Calculated properties

## Bi1 N1 Sm3 in Pm-3m
r2SCAN results
density: 9.28 g/cm³
energy above competing phases: 118 meV/atom
states at Fermi level: 0.64 per eV per atom

## Mg2Co2O(OH)7 in P1
r2SCAN results
density: 3.44 g/cm³
energy above competing phases: 39 meV/atom
cohesive energy: 4.24 eV/atom

## HfRe6B3 in P63mc
r2SCAN results
density: 17.78 g/cm³
energy above competing phases: 91 meV/atom
cohesive energy: 7.35 eV/atom
states at Fermi level: 0.47 per eV per atom

## H4 Lu1 Y2 in R-3m
r2SCAN results
density: 5.86 g/cm³
energy above competing phases: 56 meV/atom
cohesive energy: 3.76 eV/atom
states at Fermi level: 0.25 per eV per atom

## In1 O1 Sr3 in Pm-3m, spin-unpolarized
r2SCAN results
density: 4.65 g/cm³
cohesive energy: 3.58 eV/atom
states at Fermi level: 0.89 per eV per atom

## Co3 Fe1 O8 Rb4 in P4mm
r²SCAN+U results
density: 4.69 g/cm³
energy above competing phases: 34 meV/atom

## Br2 Ra1 in Pnma
r²SCAN+rVV10 results
density: 5.95 g/cm³
cohesive energy: 4.06 eV/atom
experiment: density = 5.79 g/cm³

## Y2 Zn17 in R-3m
r2SCAN results
density: 7.29 g/cm³
energy above competing phases: -22 meV/atom
cohesive energy: 2.03 eV/atom
states at Fermi level: 0.21 per eV per atom

## Mg3N2 in P-3m1
r2SCAN results
density: 2.93 g/cm³
energy above competing phases: 133 meV/atom
cohesive energy: 3.73 eV/atom
experiment: Mg3N2 (Ia-3): density = 2.704 g/cm³ (X-ray), cohesive energy = 439.58 kcal/mol (0 K)

## Cl3 Fe1 Li1 in P6₃/mmc
PBE results
density: 1.80 g/cm³
energy above competing phases: 123 meV/atom
cohesive energy: 3.24 eV/atom

## F4 K3 S2 Sb1 in P1
r2SCAN results
density: 2.85 g/cm³
energy above competing phases: 51 meV/atom
cohesive energy: 3.59 eV/atom

## Ba2 Co1 O6 Sb1 in Fm-3m, spin-unpolarized
r²SCAN+U results
density: 7.20 g/cm³